Simulation summary

MgO (Fm-3m), Mn on Mg's site, charge +1, spin 2, about D4h symmetry, nucleus: Mg with 6 O at 2.07 to 2.12 Å, 2.99 Å from the atom with the most spin, mean of 4 alike | DD-PBE0 on HSE06 geometries | ²⁵Mg quadrupolar coupling constant C$_Q$ 1.17 MHz | Voronoi atomic spin population ρ 0.001 electrons
alpha-quartz SiO2 (P3221), Mg on Si's site next to interstitial Li, charge +1, spin 1, about C2 symmetry, nucleus: Mg with 4 O at 1.87 to 1.96 Å and 1 Li at 2.58 Å, part of the defect, 1.96 Å from the atom with the most spin | DD-PBE0 on HSE06 geometries (remark: the ground state is unsure) | ²⁵Mg quadrupolar coupling constant C$_Q$ 7.66 MHz | Voronoi atomic spin population ρ -0.002 electrons
c-BN, carbon–magnesium complex (CN–MgB), charge -1, spin 1/2, about C3v symmetry, nucleus: Mg with 3 N at 1.83 Å and 1 C at 1.88 Å, part of the defect, 1.88 Å from the atom with the most spin | DD-PBE0 on HSE06 geometries | ²⁵Mg quadrupolar coupling constant C$_Q$ 12.4 MHz | Voronoi atomic spin population ρ 0.091 electrons
GaN, cadmium–magnesium complex (CdGa–MgGa), charge 0, spin 1, about Cs symmetry, nucleus: Mg with 4 N at 2.02 to 2.06 Å, part of the defect, 2.06 Å from the atom with the most spin | PBEsol on HSE06 geometries | ²⁵Mg quadrupolar coupling constant C$_Q$ 6.16 MHz | Voronoi atomic spin population ρ 0.005 electrons
4H-SiC, boron–magnesium complex (BSi–MgSi), 4H polytype, charge 0, spin 3/2, on the quasi-cubic site of Si and the quasi-cubic site of Si, about C1 symmetry, nucleus: Mg with 4 C at 2.12 to 2.16 Å, part of the defect, 2.12 Å from the atom with the most spin | PBEsol on HSE06 geometries (remark: the ground state is unsure; the sign means little, as η is near 1) | ²⁵Mg quadrupolar coupling constant C$_Q$ 2.77 MHz
GaP, magnesium–vacancy complex (MgGa–VP), charge +1, spin 1/2, about C3v symmetry, nucleus: Mg with 3 P at 2.46 Å, part of the defect, 3.95 Å from the atom with the most spin | HSE06 (remark: this charge is never the stable one) | ²⁵Mg quadrupolar coupling constant C$_Q$ 18.0 MHz | η 0.00 | Voronoi atomic spin population ρ 0.146 electrons | PAW-sphere s spin population of the atom 0.002 electrons | site-projected net spin of p character (PAW sphere) 0.008 electrons
InGaZnO$_4$ (P2/m), lithium–magnesium complex (LiZn–MgZn), Ga and Zn ordered in rows, charge 0, spin 1/2, about C1 symmetry, nucleus: Mg with 5 O at 1.97 to 2.17 Å, part of the defect, 4.1 Å from the atom with the most spin | DD-PBE0 on HSE06 geometries | ²⁵Mg quadrupolar coupling constant C$_Q$ -2.62 MHz | Voronoi atomic spin population ρ 0.000 electrons
tetragonal SrTiO$_3$ (I4/mcm), magnesium–vacancy complex (MgTi–VO), charge +1, spin 1/2, on the O site with 4 Sr and 2 Ti at a mean 2.49 Å, about C1 symmetry, nucleus: Mg with 5 O at 1.94 to 2.01 Å, part of the defect, 4.21 Å from the atom with the most spin | PBEsol on HSE06 geometries (remark: this charge is never the stable one; some of the distortion may be the host's own) | ²⁵Mg quadrupolar coupling constant C$_Q$ 9.20 MHz | Voronoi atomic spin population ρ 0.000 electrons
β-Ga$_2$O$_3$ (C2/m), magnesium–zinc complex (MgGa–ZnGa), charge 0, spin 1, on the Ga site with 4 O at a mean 1.84 Å and the Ga site with 6 O at a mean 2.00 Å, about C1 symmetry, nucleus: Mg with 6 O at 2.01 to 2.13 Å, part of the defect, 2.07 Å from the atom with the most spin | PBEsol on HSE06 geometries (remark: the ground state is unsure) | ²⁵Mg quadrupolar coupling constant C$_Q$ -3.31 MHz | Voronoi atomic spin population ρ -0.003 electrons
monoclinic ZrO$_2$ (P2$_1$/c), carbon–magnesium complex (CO–MgZr), charge -1, spin 1/2, on the O site with 3 Zr at a mean 2.09 Å, about C1 symmetry, nucleus: Mg with 6 O at 2.03 to 2.43 Å and 1 C at 2.50 Å, part of the defect, 2.5 Å from the atom with the most spin | DD-PBE0 on HSE06 geometries (remark: this charge is never the stable one) | ²⁵Mg quadrupolar coupling constant C$_Q$ -4.86 MHz | Voronoi atomic spin population ρ 0.003 electrons